Computed values

[r²SCAN] m-HfO2, rhodium replacing hafnium (Rh_Hf), total magnetic moment 1 μB for q = 0 and 0 μB for q = -1 (remark: such energies were too low in their lab check): vertical emission energy for radiative capture of an electron by the defect in charge state 0 = 2.45 eV, Franck-Condon photoionization energy for electron release from charge -1 = 3.98 eV